First-principles data

| compound | system | method | mean Bader charge of Y [e] | mean Bader charge of Zr [e] | mean Bader charge of O [e] |
|---|---|---|---|---|---|
| monoclinic (P21/c) ZrO2 with Y on 6.25% of the cation sites and compensating vacancies on 1.56% of the O sites | clamped to the polar phase's (111) plane at +2% biaxial strain, in its own lowest orientation, one quasi-random Zr30Y2O63 cell | r²SCAN+rVV10 | 2.24 | 2.67 | -1.34 |